Task: estimate the r2SCAN+D3(BJ) result for BiSbTe3 (R3m) (remark: doubtful: it includes the strain energy of another functional's geometry).
Answer: energy relative to the R-3m order with 0% unlike pairs 1.030 meV/atom